According to DFT-PBEsol, NbTaLi$_{2}$O$_{6}$ [C2] (remark: doubtful) has a CBM effective mass of 4.00 m0.